Calculated properties

| formula | space group | system | method | remark | result |
|---|---|---|---|---|---|
| MgAl2TiO6 | R-3 | - | PBEsol | - | atomic volume 10 Å³ per atom |
| CoSb2-type iridium dinitride | - | +1.5% axial strain in the [100] direction | LDA | - | ΔE vs. the undeformed cell 4.778 meV per atom; tension-positive uniaxial stress 11.32 GPa |
| BaPdP | P6₃/mmc | - | vdW-DF3-opt2 | - | DOS within ~0.2 eV of E_F 0.672 states/eV per atom |
| Al2TeSe4 | I4/m | - | PBEsol | doubtful | average electron effective mass 0.25 m₀ |
| InAlSb2 | P-4m2 | +0.8% biaxial strain in the (001) plane | PBEsol | - | frequency of the lowest Γ-point optical mode (negative values denote imaginary frequencies) 38.49 cm⁻¹ |
| BeZn3TeS3 | R3m | - | GW (G₀W₀@r2SCAN) | - | computed band-gap energy 2.8 eV |
| Mn₂NiPt₉ | P3̄m1 | - | AM05 | - | computed band-gap energy 0.0 eV |
| SrScSb | I4/mmm | - | HSE06 | - | computed band-gap energy 0.0 eV |
| SrCuGe | P6₃/mmc | biaxial ε_∥ = -0.8%, (112̄0) plane | LDA | - | atomic volume 22 Å³ per atom |
| MgTi | P-6m2 | - | HSE06 | - | DOS within ~0.2 eV of E_F 0.449 states/eV per atom |
| CdZn3S3Te | Cm | -1.5% uniaxial strain along [100] | PBEsol | - | frequency of the lowest Γ-point optical mode (negative values denote imaginary frequencies) 24.35 cm⁻¹ |
| nickel monotelluride | R3̄m | - | HSE06 | - | computed band-gap energy 0.0 eV |
| NbMoSe3Te | P3m1 | - | r2SCAN+D3(BJ) | - | DOS within ~0.2 eV of E_F 0.512 states/eV per atom |
| As₂Sb₂S₃Se₃ | R3m | - | r2SCAN+D3(BJ) | - | computed smallest valence-to-conduction band gap at the same k-point 0.619 eV |
| CuYTe₂ | R3m | constrained to the CuInTe₂ lattice | MACE-MPA-0 (machine-learned potential) | - | frequency of the lowest Γ-point optical mode (negative values denote imaginary frequencies) 21.02 cm⁻¹ |
| MgFeF6 | R-3 | +2.4% biaxial strain in the (0001) plane, other dimensions held | r2SCAN+rVV10 | - | magnetic moment 0.5 μ_B/atom |